| compound | space group | case | functional | remark | result | lab value |
|---|---|---|---|---|---|---|
| Fe2CoCu | P2/m | - | DFT (PBEsol) | - | density of states within about 0.2 eV of the Fermi level 0.875 states/eV per atom; mean Fermi velocity 2.920 10⁵ m/s; spin polarisation near the Fermi level -53.18 %; largest spin moment on one atom 2.505 μB | - |
| fcc elemental cadmium | - | - | AM05 | - | density of states within about 0.2 eV of the Fermi level 0.356 states/eV per atom | - |
| disodium peroxide (NaO) | Immm | ε_biax = -3.6% in the (010) plane, all other strains zero | PET-MAD-S 1.6+D3(BJ) (machine-learned potential) | - | energy relative to the unstrained cell 14.47 meV/atom; mean in-plane stress, positive in tension -5.543 GPa | - |
| GeTiO4 | I41md | - | SevenNet-0 (machine-learned potential) | - | formation energy -2.32 eV per atom | - |
| indium(II) sulfide (InS) | P63/mmc | - | HSE06+D3(BJ) | - | computed band gap 1.73 eV | InS (β, orthorhombic, Pnnm): band gap 2.07 eV (indirect) |
| Cd2Be2ZnTe5 | R3m | - | r2SCAN meta-GGA | - | computed band gap 1.72 eV | - |
| YLuSi2O7 | C2 | - | DFT (PBE) | - | computed band gap 4.84 eV | - |
| HfZr | P-6m2 | - | DFT-LDA | - | density of states within about 0.2 eV of the Fermi level 0.922 states/eV per atom; mean Fermi velocity 2.976 10⁵ m/s | - |
| Rb4ZnHgCl8 | Pm | at the lattice parameters of Cs4ZnHgCl8 | DFT (PBEsol) | doubtful | hole mass (harmonic mean over directions) 1.394 m_e | - |
| titanium monoaluminide (TiAl) | P4/nmm | - | MEAM (force field) | - | volume 16.8 Å³ per atom | - |
| MgGeO2 | Cm | - | rev-vdW-DF2 | - | mean distance from the Mg site to its 4 nearest neighbours 2.097 Å | - |
| CsAu2Cl3 | Cmcm | - | HSE06@PBE | - | computed smallest direct gap 2.886 eV | - |
| NiCuIn2 | C2/m | - | PET-OMat-S (machine-learned potential) | - | lowest optical phonon at the zone centre (negative if imaginary) 33.77 cm⁻¹ | - |
| Mo2S3Se | C2/m | -0.8% biaxial strain in the (100) plane | PBE+D3(BJ) | - | lattice constant a 25.21 Å; lattice constant b 3.154 Å; lattice constant c 5.459 Å; density 5.742 g/cm³; mean distance to the nearest neighbour 2.414 Å; shortest distance from S to its first shell of neighbours 2.391 Å | - |
| SnGeO4 | I41/a | - | DFT (PBEsol) | doubtful | hole mass (harmonic mean over directions) 6.788 m_e | - |
| TiVHg | I4mm | on the lattice of ScVHg | DFT (PBEsol) | - | magnetic moment 0.19 μB per atom | - |